Q: What does HSE06 give for the neutral vanadium vacancy (Vac_V) in VInMg₂O₆ in R3 (supercell size: 40 atoms)?
A: The theoretical largest energy gap near the Fermi level is 1.155 eV, the theoretical ε(lowest unoccupied) − ε(highest occupied) is 1.152 eV, the cell spin magnetic moment is 5 Bohr magnetons and the maximum local spin moment is 0.705 Bohr magnetons.

Task: estimate the PBEsol result for MoVNbHfO₆ in R3 (remark: doubtful: the cell and its end members may not have kept one structure).
Answer: enthalpy of mixing ΔH_mix from the R3 end members HfV₂MoO₆ and HfNb₂MoO₆ 23.67 meV atom⁻¹

Task: estimate the HSE06+D3 result for a nanosheet of WSTe in Pm (layer count 1).
Answer: E_vac − E_CBM 3.50 eV

Task: estimate the optPBE-vdW result for the (100) surface of Ti2W2CN in I-4m2 (8.4 Å film).
Answer: workfunction 4.15 eV

Q: What does r2SCAN give for the AlCoRuHf (110) surface in F4̄3m (t_film = 8.6 Å)?
A: The surface energy per unit area is 2.52 J/m^2.

Task: estimate the GW (G0W0@HSE06) result for substitutional P on the N site (P_N) (6-fold site) in wurtsalt ZrZnN₂ (substituted fraction x = 1/18).
Answer: theoretical largest energy gap near the Fermi level 2.793 eV and theoretical ε(lowest unoccupied) − ε(highest occupied) 2.793 eV

Task: estimate the r2SCAN+SOC result for the neutral Sc vacancy (V_Sc) (next to 1 Se, 2 Si and 3 Te) in Sc₈Si₃Te₄Se in R3̄m (supercell size: 32 atoms, reference: pure elements) (remark: doubtful: it includes the strain energy of another functional's geometry).
Answer: formation enthalpy 2.92 eV

Task: estimate the r2SCAN result for Al₃CoTi₄ in Cm.
Answer: average DOS within approximately ±0.4 eV of the Fermi level 0.887 states/eV per atom

Q: What does r2SCAN give for Lu substituting for Y (next to 3 As, 2 Bi and 1 Se) in Y4BiAs2Se in P2/m (1 in 16)?
A: The average DOS within approximately ±0.4 eV of the Fermi level is 0.263 states/eV per atom.

Task: estimate the optPBE-vdW result for a slab model of the (100) surface of Zn₄AgNi (thickness ≈ 13 Å, indexed as {001} in the underlying tetragonal cell, Cd substituted for the outermost Zn).
Answer: workfunction 4.06 eV

Task: estimate the TASK result for substitutional Br on the I site (Br_I) (2-fold site) in a sheet of scandium oxyiodide (with 25% bromine) (remark: doubtful).
Answer: VBM depth below vacuum 6.24 eV

Q: What does r2SCAN give for Pt₂RuZr₆Si₆ in Immm?
A: The average DOS within approximately ±0.4 eV of the Fermi level is 0.547 states/eV per atom and the enthalpy of mixing ΔH_mix from the Immm end members Zr₂RuSi₂ and Zr₂PtSi₂ is 4.661 meV atom⁻¹.